[CCSD(T)//ωB97X-D3(BJ)] dissociative attachment process e + AsF5 → F + AsF4⁻ in the gas phase (remark: not checked against measurements): thermochemical threshold energy at 0 K = 0.19 eV
[r²SCAN-D4//ωB97X-D3(BJ)] gas-phase dissociative ionization e⁻ + GaMe2(NH3) → GaMe2⁺ + NH3 + 2 e⁻ (remark: not checked against measurements): thermochemical threshold energy at 0 K = 6.60 eV
[CCSD(T)//ωB97X-D3(BJ)] non-resonant production of the S⁺/H⁻ ion pair by electron impact on gaseous SH (remark: not checked against measurements): thermochemical threshold energy at 0 K = 13.11 eV
[B2GP-PLYP-D3(BJ)//ωB97X-D3(BJ)] gas-phase dissociative electron attachment e⁻ + InHMeCl → InHMe + Cl⁻ (remark: not checked against measurements): thermochemical threshold energy at 0 K = 0.73 eV
[B2GP-PLYP-D3(BJ)//ωB97X-D3(BJ)] the gas-phase ion-pair formation e⁻ + AlH2(OEt) → AlH2⁻ + OEt⁺ (rearranged) + e⁻ (remark: not checked against measurements): thermochemical threshold energy at 0 K = 10.32 eV
[ωB97M-V//ωB97X-D3(BJ)] HfF4⁻ formation through loss of neutral C2H4 in DEA to gaseous HfF4(C2H4) (remark: not checked against measurements): thermochemical threshold energy at 0 K = -0.02 eV
[B2GP-PLYP-D3(BJ)//ωB97X-D3(BJ)] gas-phase dissociative electron attachment e⁻ + Cu(NH2)(acac) → Cu(acac)⁻ + NH2, acac: acetylacetonato (remark: not checked against measurements; the double hybrid and the other functionals disagree): thermochemical threshold energy at 0 K = 1.40 eV
[PBE0-D3(BJ)//ωB97X-D3(BJ)] gas-phase dissociative electron attachment e⁻ + MoCp(NH2)2 → MoCp(NH2) + NH2⁻ (remark: not checked against measurements; a ground state's spin is unsure): thermochemical threshold energy at 0 K = 2.59 eV
[B2GP-PLYP-D3(BJ)//ωB97X-D3(BJ)] the gas-phase ion-pair formation e⁻ + Ru(EtCp)Et(CO) → RuEt(CO)⁺ (rearranged) + EtCp⁻ + e⁻ (remark: not checked against measurements; a ground state's spin is unsure): thermochemical threshold energy at 0 K = 9.71 eV
[CCSD(T)//ωB97X-D3(BJ)] the gas-phase ion-pair formation e⁻ + CF3CF=CH2 → CF3CFCH⁺ (rearranged) + H⁻ + e⁻, parent molecule: 2,3,3,3-tetrafluoropropene (remark: not checked against measurements): thermochemical threshold energy at 0 K = 12.17 eV
[r²SCAN-D4//ωB97X-D3(BJ)] C2H5⁺ + Cl + 2e⁻ channel in electron ionization of gaseous C2H5Cl, parent molecule: chloroethane: thermochemical threshold energy at 0 K = 11.70 eV
[ωB97M-V//ωB97X-D3(BJ)] gas-phase dissociative electron attachment e⁻ + GaMeEt → GaMe + C2H5⁻ (remark: not checked against measurements): thermochemical threshold energy at 0 K = 1.40 eV